First-principles data

## Ta3ZrB4 (Pmm2)
DFT-r2SCAN results
volume: 11.8 A^3/atom